* a-Hf-Y-O-N (cation ratio Hf:Y = 61:39, N/(N+O) = 0.22): r2SCAN with HSE06's shift (remark: a learned potential made the glass) calculated optical band gap E_g from the Tauc plot 3.91 eV, refractive index at 633 nm 2.202
* Co–B–C metallic glass (66 at.% Co, 24 at.% B and 10 at.% C): DFT (r2SCAN) (remark: a learned potential made the glass) dens. 7.913 g/cm3, mean coordination number 11.3, bond length averaged over all bonds 2.317 Å, formation energy E_f 0.0992 eV per atom
* amorphous La63Hf37 oxide: r2SCAN+rVV10 (remark: a learned potential made the glass) dens. 7.281 g/cm3, E 94.0 GPa, avg. CN of cations 6.50, bond length averaged over all bonds 2.346 Å, formation energy E_f -3.74 eV per atom
* a-YTaOx (Y:Ta = 71:29): r2SCAN with HSE06's shift (remark: a learned potential made the glass) calculated optical band gap E_g from the Tauc plot 5.10 eV, refractive index at 633 nm 2.036
* a-LaSiOx (La:Si = 61:39): r2SCAN+rVV10 (remark: a learned potential made the glass) dens. 5.122 g/cm3, E 80.8 GPa, avg. CN of cations 5.97, bond length averaged over all bonds 2.284 Å, formation energy E_f -3.52 eV per atom
* amorphous Hf52Sr39Y9 oxynitride with 7% N: r2SCAN with HSE06's shift (remark: a learned potential made the glass) calculated optical band gap E_g from the Tauc plot 4.49 eV, refractive index at 633 nm 1.983
* a-B-Si-O-N (cation ratio B:Si = 67:33, N/(N+O) = 0.26): r2SCAN+rVV10 (remark: a learned potential made the glass) dens. 2.115 g/cm3, E 66.8 GPa, avg. CN of cations 3.31, bond length averaged over all bonds 1.502 Å, formation energy E_f -2.16 eV per atom
* a-LaSiTaOx (La:Si:Ta = 47:47:6): a learned potential dens. 4.756 g/cm3, atomic number density 67.79 atoms/nm³, cation coordination number (average) 5.694
* a-Ge–Si–Sb–S (10 at.% Ge, 7 at.% Si, 10 at.% Sb and 73 at.% S): hybrid DFT (HSE06) (remark: a learned potential made the glass) calculated bandgap energy with band tails omitted 2.89 eV
* a-Hf-Al-O-N (cation ratio Hf:Al = 95:5, N/(N+O) = 0.15): DFT (r2SCAN) (remark: a learned potential made the glass) total dielectric constant (electronic + ionic) 21.9
* amorphous hafnium yttrium oxide (Y/(Hf+Y) = 0.21): r2SCAN+rVV10 (remark: a learned potential made the glass) dens. 8.587 g/cm3, E 149 GPa, avg. CN of cations 6.44, bond length averaged over all bonds 2.156 Å, formation energy E_f -3.77 eV per atom
* a-Ge–Sb–S (5 at.% Ge, 24 at.% Sb and 71 at.% S): DFT (r2SCAN) (remark: a learned potential made the glass) total dielectric constant (electronic + ionic) 14.2
* a-Ge–Te–Se (47 at.% Ge, 28 at.% Te and 25 at.% Se): r2SCAN with HSE06's shift (remark: a learned potential made the glass; this method failed a lab check: Tauc gap, between like materials) calculated optical band gap E_g from the Tauc plot 0.669 eV
* a-ZnSnSiOx (Zn:Sn:Si = 64:19:17): r2SCAN+rVV10 (remark: a learned potential made the glass) dens. 5.289 g/cm3, E 96.0 GPa, avg. CN of cations 4.57, bond length averaged over all bonds 1.959 Å, formation energy E_f -1.92 eV per atom
* a-La-Sc-Al-O-N (cation ratio La:Sc:Al = 47:30:23, N/(N+O) = 0.5): r2SCAN with HSE06's shift (remark: a learned potential made the glass) calculated optical band gap E_g from the Tauc plot 3.16 eV, refractive index at 633 nm 2.362
* a-As–Te–Se (25 at.% As, 57 at.% Te and 18 at.% Se): r2SCAN+rVV10 (remark: a learned potential made the glass) dens. 5.302 g/cm3, E 17.2 GPa, mean coordination number 2.32, bond length averaged over all bonds 2.645 Å, formation energy E_f 0.0903 eV per atom
* amorphous Ge25S67Se8: r2SCAN+rVV10 (remark: a learned potential made the glass) dens. 2.668 g/cm3, E 11.9 GPa, mean coordination number 2.50, bond length averaged over all bonds 2.219 Å, formation energy E_f -0.191 eV per atom
* a-SiAlTiPOx (Si:Al:Ti:P = 36:35:22:7): DFT (r2SCAN) (remark: a learned potential made the glass) total dielectric constant (electronic + ionic) 6.79
* a-Si-Al-Sc-Y-O-N (cation ratio Si:Al:Sc:Y = 45:29:20:6, N/(N+O) = 0.06): hybrid DFT (HSE06) (remark: a learned potential made the glass) calculated electronic band gap taking tail states into account 5.01 eV
* amorphous C60Si31H9 at 2.423 g/cm³: r2SCAN+rVV10 (remark: a learned potential made the glass) E 198 GPa, bond length averaged over all bonds 1.791 Å, formation energy E_f 0.375 eV per atom, mean normal stress (positive in compression) -0.71 GPa
* amorphous Ta68Zr17Hf15 oxide: DFT (r2SCAN) (remark: a learned potential made the glass) total dielectric constant (electronic + ionic) 19.4
* amorphous Hf77Si15Zr8 oxynitride with 22% N: r2SCAN+rVV10 (remark: a learned potential made the glass) dens. 8.133 g/cm3, E 127 GPa, avg. CN of cations 5.75, bond length averaged over all bonds 2.075 Å, formation energy E_f -3.10 eV per atom
* a-Si-Zr-O-N (cation ratio Si:Zr = 78:22, N/(N+O) = 0.28): r2SCAN+rVV10 (remark: a learned potential made the glass) dens. 3.207 g/cm3, E 119 GPa, avg. CN of cations 4.39, bond length averaged over all bonds 1.796 Å, formation energy E_f -2.50 eV per atom
* a-Ge–As–Se (34 at.% Ge, 15 at.% As and 51 at.% Se): r2SCAN+rVV10 (remark: a learned potential made the glass) dens. 4.543 g/cm3, E 23.6 GPa, mean coordination number 2.82, bond length averaged over all bonds 2.424 Å, formation energy E_f -0.123 eV per atom
* a-Si₀.₂₅₆C₀.₅₇₃N₀.₁₇₁:H (18 at.% H, density 2.562 g/cm³): r2SCAN+rVV10 (remark: a learned potential made the glass) E 225 GPa, mean coordination number 3.49, bond length averaged over all bonds 1.678 Å, formation energy E_f -0.0267 eV per atom, mean normal stress (positive in compression) 3.7 GPa
* amorphous Al63Y28Si9 oxide: r2SCAN with HSE06's shift (remark: a learned potential made the glass) calculated optical band gap E_g from the Tauc plot 6.01 eV, refractive index at 633 nm 1.739
* a-SiMgBOx (Si:Mg:B = 57:26:17): r2SCAN+rVV10 (remark: a learned potential made the glass) dens. 2.433 g/cm3, E 69.9 GPa, avg. CN of cations 4.03, bond length averaged over all bonds 1.717 Å, formation energy E_f -2.88 eV per atom
* a-Ga–As–Se–S (9 at.% Ga, 24 at.% As, 11.4 at.% Se and 55.6 at.% S): a learned potential dens. 3.151 g/cm3, atomic number density 37.15 atoms/nm³, mean coordination number 2.448
* amorphous Co66B27Y7: DFT (r2SCAN) (remark: a learned potential made the glass) dens. 7.577 g/cm3, mean coordination number 11.7, bond length averaged over all bonds 2.428 Å, formation energy E_f -0.0570 eV per atom
* a-Si–Sb–Te–Se (43 at.% Si, 20 at.% Sb, 6 at.% Te and 31 at.% Se): r2SCAN with HSE06's shift (remark: a learned potential made the glass; this method failed a lab check: Tauc gap, between like materials) calculated optical band gap E_g from the Tauc plot 0.979 eV
* a-HfSiYLaOx (Hf:Si:Y:La = 62:19:13:6): r2SCAN+rVV10 (remark: a learned potential made the glass) dens. 7.421 g/cm3, E 125 GPa, avg. CN of cations 6.00, bond length averaged over all bonds 2.106 Å, formation energy E_f -3.61 eV per atom
* a-Ge–As–Te–S (37 at.% Ge, 22 at.% As, 16 at.% Te and 25 at.% S): r2SCAN+rVV10 (remark: a learned potential made the glass) dens. 4.488 g/cm3, E 31.1 GPa, mean coordination number 2.95, bond length averaged over all bonds 2.467 Å, formation energy E_f -0.0408 eV per atom